{"compound": "Nb₃WOs", "space_group": "#166", "system": "(101̄7)-oriented surface", "method": "r2SCAN", "E_vac − EF [eV]": 4.23}
{"compound": "ordered WTe₀.₅Se₁.₅", "space_group": "#64", "method": "r2SCAN+rVV10", "V/N [Å³/atom]": 22.1}
{"compound": "hingganite YBeSiO₄(OH)", "method": "r2SCAN", "V/N [Å³/atom]": 9.9}
{"compound": "Zn₂PBr", "space_group": "#122", "method": "HSE06", "V/N [Å³/atom]": 24.0}
{"compound": "KLiPt₄Al₈", "space_group": "#166", "method": "r2SCAN", "modulus of rigidity [GPa]": 38, "modulus of elasticity in tension [GPa]": 98}
{"compound": "SrCaNi", "space_group": "#11", "method": "r2SCAN+rVV10", "maximum local moment m_max [μ_B]": 0.21, "saturation magnetisation μ_0M_s [T]": 0.00, "magnitude of the spin polarisation P at the Fermi energy [%]": 0.00, "min(E_non-FM) − EFM [meV per magnetic atom]": -6}
{"compound": "AlSi₂C₂N", "space_group": "#36", "system": "(110)-oriented surface", "method": "r2SCAN", "E_surf [J/m^2]": 2.69}
{"compound": "MgTi₆Ru₇", "space_group": "#148", "system": "(83̄5̄2)-oriented surface", "method": "r2SCAN", "E_surf [J/m^2]": 2.83}